First-principles data

A neutral vacancy on the nitrogen sublattice (VN) (site 3 of 4) in GeSi₂N₄ [P2₁/m] (calculated in a cell of 28 atoms) was studied in PBEsol (remark: doubtful), where its net spin magnetisation per cell equals 0.500 μB and its largest local magnetic moment (spin contribution) equals 0.074 μB.
A neutral copper antisite on the aluminum site (CuAl) (next to 5 Al, 3 Cu, 2 Mo and 2 Ta) in Al₆Cu₂Mo₂Ta [Cm] (33-atom supercell, elemental reference states) was studied in AM05 (remark: doubtful: it includes the strain energy of another functional's geometry), where its ΔE_f equals 1.17 eV.
Within LDA, RuTiCa₂O₆ [P4/mmm] is found to have a bulk modulus B of 215 GPa.
Within HSE06, a neutral lithium interstitial defect (Liᵢ) in ordered KBr₀.₅Cl₀.₅ [P4/mmm] (calculated in a cell of 32 atoms) is found to have a calculated largest gap near E_F of 5.603 eV, a calculated energy gap between occupied and unoccupied states of 0.000 eV and a largest local magnetic moment (spin contribution) of 0.005 μB.
Within r2SCAN, MgCdZn2O4 [Amm2] is found to have an atomic volume of 13.4 Å³/atom.
Within r2SCAN+D3(BJ), an isolated sheet of Sb₂Se₂Te [R3m] (thickness of 2 layers) is found to have a cleavage energy of 0.36 J/m^2.
Within PBEsol, K substituting for La in LaVGe3 [P63/mmc] (1 in 6) is found to have an average DOS within approximately ±0.4 eV of the Fermi level of 0.425 states/eV per atom.
Within rev-vdW-DF2, tin at the indium position (SnIn) (site 2 of 3) in In₃GaSbBi₃ [Pmm2] (doped with 8.33% tin) is found to have a length of lattice vector a of 4.903 angstrom, a b-axis lattice constant of 4.865 angstrom, a c lattice constant of 9.759 angstrom, a mean distance between the dopant and its 12 nearest neighbours of 3.517 angstrom and a relative change in volume per atom of 0.503 %.
Within LDA, Bi₂SeSI₂ [Pmc2₁] is found to have an atomic volume of 30.1 Å³/atom.
Within PBE, Nb₄Ta₄CP₇ [Imm2] is found to have an E_f of -0.84 eV/atom.
ScInCd2Al2O8 [Pm] was studied in MACE-MPA-0 (machine-learned potential), where its v_t (polycrystal) equals 2.768 km/s and its Debye characteristic temperature from elastic data equals 401.2 K.
The (110) surface plane of 3C-SiC [F4̄3m] (hydrogen-terminated film, 7.7 Å thick) was studied in PBEsol+D3, where its E_vac − E_VBM equals 5.14 eV.
Within LDA, a (0001) thin film of Pb (~15 Å thick, outermost Pb replaced by Sn) is found to have a calculated E_g of 0.00 eV.
Within PET-MAD-S 1.6 (machine-learned potential), ZnMg₃Hg₂Cd₂Se₈ [Cm] is found to have an atomic volume of 27.3 Å³/atom.
Within PBEsol, TlPt₅Si [P4/mmm] (+2.25% biaxial strain in the (001) plane, indexed on the ordered cell) is found to have a length of lattice vector a of 4.048 angstrom and a c lattice constant of 6.974 angstrom.
Within PBE+D3(BJ), an isolated sheet of Mo₂SSe₂Te [P2₁/m] (thickness of 2 layers) is found to have a calculated E_g of 1.19 eV.